Calculated properties

At the Boltzmann equation in the hybrid HSE06 level, SSiY₂ (space group I4₁/amd) (temperature: 300) shows a mean width of the phonons, as a share of their frequency, at 300 K by the Boltzmann equation in HSE06 of 0.79 % and a share of the lattice thermal conductivity that is tunnelling between modes at 300 K by the Boltzmann equation in HSE06 of 1.32 %. At the Boltzmann equation in the hybrid HSE06 level, CuGd₃O₆ (space group P-1) (temperature: 300) shows a mean width of the phonons, as a share of their frequency, at 300 K by the Boltzmann equation in HSE06 of 2.63 % and a share of the lattice thermal conductivity that is tunnelling between modes at 300 K by the Boltzmann equation in HSE06 of 12.49 %. At the Boltzmann equation in the hybrid HSE06 level, Li2SnSe3 (space group C2/m) (temperature: 300) shows a mean width of the phonons, as a share of their frequency, at 300 K by the Boltzmann equation in HSE06 of 19.72 %. According to Boltzmann equation in the hybrid HSE06, Cr5(PO4)4 (space group P-1) (temperature: 300) has a mean width of the phonons, as a share of their frequency, at 300 K by the Boltzmann equation in HSE06 of 1.91 % and a share of the lattice thermal conductivity that is tunnelling between modes at 300 K by the Boltzmann equation in HSE06 of 10.27 %. At the Boltzmann equation in the hybrid HSE06 level, AgCrSe₂ (space group R3m) shows a mean width of the phonons, as a share of their frequency, at 300 K by the Boltzmann equation in HSE06 of 18.15 %. According to Boltzmann equation in the hybrid HSE06, AlO₃V (space group R-3) (temperature: 300) has a mean width of the phonons, as a share of their frequency, at 300 K by the Boltzmann equation in HSE06 of 0.98 % and a share of the lattice thermal conductivity that is tunnelling between modes at 300 K by the Boltzmann equation in HSE06 of 2.08 %. At the Boltzmann equation in the hybrid HSE06 level, Ga₄HgSb₄Te (space group R3m) (temperature: 300) shows a mean width of the phonons, as a share of their frequency, at 300 K by the Boltzmann equation in HSE06 of 1.70 % and a share of the lattice thermal conductivity that is tunnelling between modes at 300 K by the Boltzmann equation in HSE06 of 1.94 %. At the Boltzmann equation in the hybrid HSE06 level, Mo2O3 (space group R-3c) (temperature: 300) shows a mean width of the phonons, as a share of their frequency, at 300 K by the Boltzmann equation in HSE06 of 2.24 % and a share of the lattice thermal conductivity that is tunnelling between modes at 300 K by the Boltzmann equation in HSE06 of 4.01 %.